Q: What does TASK give for O-vacancy defect near the interface of an amorphous HfO₂ film on amorphous InGaZn₄O₇ (layer: amorphous HfO₂, distance from interface 2: 5.5 Å, bonded atoms: 4 Hf) (remark: one site in one model; shallow levels aren't counted; a nearby site is lower; a lower state of another sort isn't counted; a lower structure may be missing)?
A: The stable charge across the gap of amorphous InGaZn4O7 is 2 e.

Task: estimate the r²SCAN result for substitutional Si on an Zn site near the amorphous Al₂O₃/amorphous InGaZn₄O₇ interface (2.6 Å into the a-InGaZn₄O₇ from interface 1) (remark: one site in one model; shallow levels aren't counted).
Answer: stable charge across the gap of amorphous InGaZn4O7 2 e